First-principles data

r2SCAN+rVV10 gives In$_{3}$I$_{2}$Cl (I4/mmm) a formation energy per atom of -0.59 eV atom⁻¹. r2SCAN+U predicts that NaVO(PO4) (Pnma) has a formation energy per atom of -2.52 eV atom⁻¹. r²SCAN predicts that Zr4Fe5Al (P4/mmm) has a formation energy per atom of -0.07 eV atom⁻¹. r²SCAN gives Nb$_{2}$Ni$_{2}$Ru (P4/mbm) a formation energy per atom of -0.22 eV atom⁻¹. r²SCAN gives CaAg$_{5}$Zn$_{7}$ (Imm2) a formation energy per atom of -0.08 eV atom⁻¹. r²SCAN gives Nb2CoPd (P4/mmm) a formation energy per atom of -0.20 eV atom⁻¹. r²SCAN predicts that LiPdCd (P3m1) has a formation energy per atom of -0.42 eV atom⁻¹. r²SCAN gives AgZn$_{3}$Al$_{4}$ (C2/m) a formation energy per atom of 0.04 eV atom⁻¹. r2SCAN+rVV10 predicts that PaHSI (R3m) has a formation energy per atom of -1.26 eV atom⁻¹. r2SCAN+rVV10 predicts that Rb$_{2}$SrSn$_{2}$S$_{4}$ (C2/m) has a formation energy per atom of -1.27 eV atom⁻¹. r2SCAN+rVV10 predicts that Ca$_{2}$AcPaP$_{4}$ (P2/m) has a formation energy per atom of -1.47 eV atom⁻¹. r²SCAN predicts that Pd$_{5}$Ag$_{3}$ (Fmmm) has a formation energy per atom of -0.05 eV atom⁻¹. r2SCAN+rVV10 gives K2TlScCl6 (R3) a formation energy per atom of -2.17 eV atom⁻¹. r²SCAN predicts that Mg$_{2}$Ir$_{3}$PtSi$_{4}$ (P$\bar{4}$m2) has a formation energy per atom of -0.70 eV atom⁻¹. r²SCAN gives Ca$_{5}$MgZn$_{4}$ (P4/mmm) a formation energy per atom of -0.20 eV atom⁻¹. r2SCAN+rVV10 predicts that Pr$_{2}$Y$_{2}$BBr$_{5}$ (C2/m) has a formation energy per atom of -1.63 eV atom⁻¹.